According to HSE06 on r²SCAN geometries, a Ga atom (bonded to 4 O; 3.37 Å from the defect) at an O vacancy holding two H (charge +2; as one H on metal and a hydroxyl; the missing O was bonded to 4 In; nearest metals In at 2.3 Å, In at 2.3 Å, In at 2.3 Å, In at 2.6 Å and Ga at 3.6 Å) in low-density amorphous structure of InGaZnO₄ at 5.53 grams per cubic centimetre (remark: such values missed their lab check; a learned potential made the glass) has a nuclear quadrupole coupling constant C_Q of ⁷¹Ga of 20.3 MHz. According to r²SCAN+rVV10, the reaction [CHO2]* + Mo(CO)6 → [CHO2]Mo(CO)5* + CO at a full inhibitor layer of HCOOH (bound by HCOOH + OH* → CHO2* + H2O; 4.1 per nm²) on amorphous SiO2 with 4.1 OH per nm² (1.45 nm² cell) (remark: not checked against measurements; one patch of a glass that a learned potential made; the slab has a lower form) has a reaction energy from the separated reactants to the adsorbed products of 0.28 eV and an overall reaction energy, separated reactants to separated products of 0.49 eV.